Simulation summary

* electron-induced cleavage of a free WF₅(OH) molecule into neutral WF₅, the OH⁺ fragment ion and 2 outgoing electrons: CCSD(T)//ωB97X-D3(BJ) (remark: not checked against measurements) thermochemical threshold at 0 K 17.04 eV
* gaseous Hf(GeH3)(NMe2)3, name: tris(dimethylamido)(germyl)hafnium: binary-encounter-Bethe (BEB) theory on G0W0 levels//ωB97X-D3(BJ) (remark: not checked against measurements) rate coefficient for ionization by electron impact (Maxwell–Boltzmann distribution, k_BT_e = 2 eV) 1.6e-15 m³/s, rate coefficient for ionization by electron impact (Maxwell–Boltzmann distribution, k_BT_e = 3 eV) 1.1e-14 m³/s, rate coefficient for ionization by electron impact (Maxwell–Boltzmann distribution, k_BT_e = 5 eV) 6e-14 m³/s, rate coefficient for ionization by electron impact (Maxwell–Boltzmann distribution, k_BT_e = 10 eV) 2.8e-13 m³/s
* gaseous La(NH2)(NMe2)2⁺, doublet, cation of: amidobis(dimethylamido)lanthanum: ωB97X-D3(BJ) zero-point energy EZP 5.029 eV
* a free-standing (100) film of 8 cation layers cut from tetragonal (P42/nmc) HfO2, indexed on a 3.6 × 3.6 × 5.2 Å cell, with 1 × (O replaced by NH) on each face per 37 Å² cell: HSE06 on r2SCAN+rVV10 geometries (remark: not checked against measurements; it may have no barrier to the lower form; only metastable) surface energy (mean of both faces, relative to the crystal and free NH3 and H2O at 0 K) 1.92 J/m², relative energy (references: monoclinic P21/c bulk, free NH₃ and free H₂O, 0 K) 706.2 meV per cation
* sapphire (aluminum oxide), V_Al–Hf_Al pair, charge +1, spin 3/2, about C1 symmetry, nucleus: Hf with 6 O at 1.92 to 2.25 Å, part of the defect, 4.34 Å from the atom with the most spin: r2SCAN on HSE06 geometries (remark: the ground state is unsure) site spin magnetisation (Voronoi-cell integration) 0.000 electrons
* amorphous In-Ga-Zn-O (In:Ga:Zn = 1:2:1), O atom (of a hydroxyl; neighbours In at 2.17 Å (which has 5 O), In at 2.26 Å (6 O), Zn at 2.26 Å (5 O); H at 0.971 Å; 0.97 Å from the defect) at interstitial H (charge +1; as a hydroxyl; nearest metals In at 2.6 Å, Zn at 2.7 Å, In at 2.8 Å, Zn at 2.9 Å and In at 3.0 Å): r2SCAN (remark: not checked against measurements; a learned potential made the glass; without the cell's charged background, about 0.2 eV higher per unit of positive charge; with the core hole its sign may differ) initial-state O 1s core-level shift (CLS) from the mean O binding energy in the defect-free film 1.00 eV, initial-state O 1s core-level binding energy shift relative to the same atom in the defect-free structure 1.59 eV
* 4H-silicon carbide, Mg_Si–Ga_Si pair, 4H polytype, charge -1, Cs symmetry, local vibrational mode: the 3rd highest of 3, mostly of atoms other than the defect's Mg, in a phonon gap: HSE06 at r2SCAN's lattice (remark: its lab check passed, but had no case like this; the ground state's spin is unsure) harmonic vibrational frequency 639 cm⁻¹
* bare Ir(111) substrate, ordered monolayer of the amine C4H11N (R-NH2 → RNH2*, R = butyl), molecular coverage 4.49 nm⁻², 2 per periodic cell: rev-vdW-DF2 (remark: this kind of calculation missed its lab check; such changes were mostly too negative) overlayer-induced change in work function ΔW -3.37 eV
* gaseous Bi(NH2)2, name: diamidobismuth: binary-encounter-Bethe (BEB) theory on G0W0 levels//ωB97X-D3(BJ) (remark: not checked against measurements) rate coefficient for ionization by electron impact (Maxwell–Boltzmann distribution, k_BT_e = 2 eV) 9.8e-16 m³/s, rate coefficient for ionization by electron impact (Maxwell–Boltzmann distribution, k_BT_e = 3 eV) 5.2e-15 m³/s, rate coefficient for ionization by electron impact (Maxwell–Boltzmann distribution, k_BT_e = 5 eV) 2.4e-14 m³/s, rate coefficient for ionization by electron impact (Maxwell–Boltzmann distribution, k_BT_e = 10 eV) 9.7e-14 m³/s
* C (space group Fd-3m), Be on C's site next to O on C's site, net spin 1 μB at charge -1 and 0 μB at charge -2: DD-r2SCAN (remark: such values missed their lab check) free-to-bound emission linewidth at 0 K (electron capture in charge state -1) 0.28 eV, PL band width W(0 K) for hole capture by the -2 state 0.34 eV
* one Se atom on free-standing graphene with a trivacancy: rev-vdW-DF2 on r2SCAN+rVV10 geometries (remark: barely checked against measurements) atomic binding energy at the strongest binding site (free-atom reference, exothermic positive) 5.19 eV
* wurtzite GaN (space group P63mc), Pt on Ga's site, charge +1, spin 1, about Cs symmetry, nucleus: Ga with 4 N at 1.93 to 1.96 Å, 3.22 Å from the atom with the most spin: r2SCAN on HSE06 geometries (remark: the ground state is unsure) ⁶⁹Ga quadrupole coupling constant 9.42 MHz, site spin magnetisation (Voronoi-cell integration) 0.001 electrons
* bare Co(0001), C atom (bonded to H and 2 C, and to 3 Co of the surface) of intact adsorbed Pt(MeCp)Me3, coverage 1.19 per nm²: RPBE ΔSCF on r2SCAN+rVV10 geometries (remark: not checked against measurements; at best metastable, as a reacted form is lower) core-level C 1s binding-energy shift (relative to C bonded to H, 2 C and Pt in gaseous Pt(MeCp)Me3, 1.41, 1.43 and 2.33 Å from its heavy neighbours, after adding the adsorbate-free surface's work function) -0.05 eV
* hydrogen-terminated germanium (111) with one Ge-H bond per top-layer atom, etch step (*Ge)SiBr3 + HCl(g) → *GeH + SiBr3Cl(g) (HCl breaking the last Si-Ge back bond), 1.25 nm² supercell: r2SCAN+rVV10 bond length d_Ge–H in the product for the bond formed in the reaction 1.54 angstrom
* the reaction Al(C2H5)2(acac)* → Al(C2H5)2* + acac* on Al-terminated NiAl(100), acac: acetylacetonate: r2SCAN+rVV10//rev-vdW-DF2 (remark: the same calculation in rev-vdW-DF2 missed its lab check; only an estimate, as no saddle converged) energy barrier for the surface reaction from the adsorbed initial state 1.20 eV, saddle-point energy with respect to the gaseous reactant -2.37 eV
* amorphous In-Ga-Zn oxide (In:Ga:Zn = 2:3:1), O atom (bonded to 3 In and 1 Zn at 2.01 to 2.26 Å), defect-free, quenched sample 3: r2SCAN with semicore states (remark: such values missed their lab check; a learned potential made the glass) ¹⁷O quadrupole coupling constant (C_Q) -1.76 MHz